crystal & symmetry & case & method & remark & result \\
\hline
rutile titanium dioxide & - & aluminum–fluorine defect pair (Al$_{\mathrm{Ti}}$–F$_{\mathrm{O}}$), charge +1, spin 1/2, about C1 symmetry, nucleus: O with 2 Ti at 1.87 to 2.03 Å and 1 Al at 1.93 Å, 2.66 Å from the atom with the most spin & HSE06 & - & isotropic ¹⁷O hyperfine coupling a -6.31 MHz; axial ¹⁷O hyperfine coupling b (A∥ = a + 2b) -5.27 MHz; quadrupole coupling eQVzz/h of ¹⁷O -2.04 MHz; field-gradient asymmetry η 0.85; net spin on the atom (in its Voronoi cell) 0.029 electrons; net s spin on the atom (in its PAW sphere) 0.001 electrons \\
HfZrO4 & Pc & F on O's site next to W on Hf's site, polar orthorhombic phase, Hf and Zr in alternate (001) planes, charge -1, spin 1, on the O site with 2 Hf and 1 Zr at a mean 2.11 Å, about C1 symmetry, nucleus: O with 2 Zr at 2.13 to 2.25 Å, 1 W at 2.15 Å and 1 Hf at 2.21 Å, 2.15 Å from the atom with the most spin & r2SCAN on HSE06 geometries & in a test radical the isotropic part was over 25% off the all-electron value & isotropic ¹⁷O hyperfine coupling a -7.25 MHz; axial ¹⁷O hyperfine coupling b (A∥ = a + 2b) 2.31 MHz \\
monoclinic ZrO2 & P21/c & C on O's site next to Ga on Zr's site, charge 0, spin 1/2, on the O site with 3 Zr at a mean 2.09 Å, about C1 symmetry, nucleus: O with 1 C at 1.43 Å and 3 Zr at 2.17 to 2.30 Å, 1.43 Å from the atom with the most spin & r2SCAN on HSE06 geometries & this charge is never the stable one; in a test radical the isotropic part was over 25% off the all-electron value & isotropic ¹⁷O hyperfine coupling a -20.9 MHz; axial ¹⁷O hyperfine coupling b (A∥ = a + 2b) -13.9 MHz \\
monoclinic hafnium oxide & - & carbon–lithium defect pair (C$_{\mathrm{O}}$–Li$_{\mathrm{i}}$), charge 0, spin 1/2, on the O site with 4 Hf at a mean 2.20 Å, about C1 symmetry, nucleus: O with 4 Hf at 2.16 to 2.28 Å, 2.64 Å from the atom with the most spin & DD-PBE0 on HSE06 geometries & - & isotropic ¹⁷O hyperfine coupling a -11.5 MHz; axial ¹⁷O hyperfine coupling b (A∥ = a + 2b) -5.41 MHz; net spin on the atom (in its Voronoi cell) 0.032 electrons \\
cubic yttrium oxide & - & germanium–oxygen defect pair (Ge$_{\mathrm{Y}}$–O$_{\mathrm{i}}$), charge 0, spin 1/2, on the Y site with 6 O at a mean 2.28 Å, about C1 symmetry, nucleus: O with 4 Y at 2.24 to 2.38 Å and 1 O at 2.56 Å, 2.56 Å from the atom with the most spin & PBEsol on HSE06 geometries & this charge is never the stable one & isotropic ¹⁷O hyperfine coupling a -11.6 MHz; axial ¹⁷O hyperfine coupling b (A∥ = a + 2b) -9.77 MHz; quadrupole coupling eQVzz/h of ¹⁷O -1.33 MHz; net spin on the atom (in its Voronoi cell) 0.060 electrons \\
theta-alumina & C2/m, no. 12 & gallium–hydrogen defect pair (Ga$_{\mathrm{Al}}$–H$_{\mathrm{i}}$), charge 0, spin 1/2, on the Al site with 4 O at a mean 1.77 Å, about C1 symmetry, nucleus: O with 1 Ga at 1.89 Å and 3 Al at 1.93 to 1.98 Å, 2.28 Å from the atom with the most spin & DD-PBE0 on HSE06 geometries & this charge is never the stable one & isotropic ¹⁷O hyperfine coupling a -32.7 MHz; axial ¹⁷O hyperfine coupling b (A∥ = a + 2b) -6.45 MHz; quadrupole coupling eQVzz/h of ¹⁷O -2.24 MHz; net spin on the atom (in its Voronoi cell) 0.036 electrons \\
HfSiO4 & I41/amd & Al on Si's site next to Al on Si's site, charge -1, spin 1/2, about Cs symmetry, nucleus: O with 1 Al at 1.73 Å and 2 Hf at 2.04 to 2.18 Å, 2.75 Å from the atom with the most spin, mean of 2 alike & DD-PBE0 on HSE06 geometries & this charge is never the stable one & isotropic ¹⁷O hyperfine coupling a -4.91 MHz; axial ¹⁷O hyperfine coupling b (A∥ = a + 2b) -6.41 MHz; quadrupole coupling eQVzz/h of ¹⁷O -0.92 MHz; net spin on the atom (in its Voronoi cell) 0.035 electrons \\
zircon-type ZrSiO$_4$ & - & lanthanum–lanthanum defect pair (La$_{\mathrm{Zr}}$–La$_{\mathrm{Zr}}$), charge -1, spin 1/2, about Cs symmetry, nucleus: O with 1 Si at 1.60 Å and 2 La at 2.32 to 2.38 Å, 2.9 Å from the atom with the most spin & PBEsol on HSE06 geometries & - & isotropic ¹⁷O hyperfine coupling a -7.69 MHz; axial ¹⁷O hyperfine coupling b (A∥ = a + 2b) -20.1 MHz; quadrupole coupling eQVzz/h of ¹⁷O 2.38 MHz; net spin on the atom (in its Voronoi cell) 0.129 electrons \\
tetragonal strontium titanate & I4/mcm, no. 140 & osmium substituting for titanium (Os$_{\mathrm{Ti}}$), charge -1, spin 1/2, about C4h symmetry, nucleus: O with 2 Ti at 1.93 to 1.99 Å and 2 Sr at 2.68 to 2.69 Å, 4.46 Å from the atom with the most spin, mean of 4 alike & PBEsol on HSE06 geometries & some of the distortion may be the host's own & isotropic ¹⁷O hyperfine coupling a -0.26 MHz; axial ¹⁷O hyperfine coupling b (A∥ = a + 2b) -0.89 MHz; quadrupole coupling eQVzz/h of ¹⁷O -0.48 MHz; net spin on the atom (in its Voronoi cell) 0.006 electrons \\
rutile SnO2 & P42/mnm & Pd on Sn's site, charge -1, spin 1/2, about C2h symmetry, nucleus: O with 1 Pd at 2.03 Å and 2 Sn at 2.05 Å, 2.03 Å from the atom with the most spin, mean of 2 alike & DD-PBE0 on HSE06 geometries & - & isotropic ¹⁷O hyperfine coupling a -21.8 MHz; axial ¹⁷O hyperfine coupling b (A∥ = a + 2b) -2.36 MHz; quadrupole coupling eQVzz/h of ¹⁷O 8.13 MHz; net spin on the atom (in its Voronoi cell) 0.011 electrons \\
β-Ga2O3 & C2/m & C on O's site next to a vacancy of O, charge -1, spin 1/2, on the O site with 3 Ga at a mean 1.91 Å and the O site with 4 Ga at a mean 2.01 Å, about Cs symmetry, nucleus: O with 3 Ga at 1.83 to 1.93 Å, 1.86 Å from the atom with the most spin, mean of 2 alike & HSE06 & this charge is never the stable one & isotropic ¹⁷O hyperfine coupling a -55.8 MHz; axial ¹⁷O hyperfine coupling b (A∥ = a + 2b) -10.9 MHz; quadrupole coupling eQVzz/h of ¹⁷O 6.69 MHz; field-gradient asymmetry η 0.14; net spin on the atom (in its Voronoi cell) 0.066 electrons; net s spin on the atom (in its PAW sphere) 0.006 electrons \\
magnesium oxide (MgO) & - & nitrogen–vacancy defect pair (N$_{\mathrm{O}}$–Va$_{\mathrm{O}}$), charge +2, spin 1/2, about C2 symmetry, nucleus: O with 6 Mg at 2.07 to 2.17 Å, 2.9 Å from the atom with the most spin, mean of 2 alike & PBEsol on HSE06 geometries & - & isotropic ¹⁷O hyperfine coupling a -1.62 MHz; axial ¹⁷O hyperfine coupling b (A∥ = a + 2b) -5.01 MHz; quadrupole coupling eQVzz/h of ¹⁷O -0.62 MHz; net spin on the atom (in its Voronoi cell) 0.029 electrons \\